We ran r2SCAN meta-GGA on TiWCr2 in Fm-3m and found that its Ti-site μ_spin magnitude (incl. SOC) is 0.20 Bohr magnetons, its W-site μ_spin magnitude (incl. SOC) is 0.47 Bohr magnetons, its Cr-site μ_spin magnitude (incl. SOC) is 1.25 Bohr magnetons and its total spin magnetic moment with spin-orbit coupling is 1.76 μB per formula unit. When monoclinic AgSCN is calculated with r²SCAN + spin-orbit coupling, the spin splitting of the valence band is 0.00 meV, the coefficient α of the SOC-induced valence-band spin splitting is 0.00 eV Å, the spin splitting of the conduction band is 0.00 meV and the conduction-band spin-splitting coefficient α is 0.00 eV Å.